[PBEsol] FeRu3Co2Ni2 [Fmm2]: theoretical band gap Eg = 0.00 eV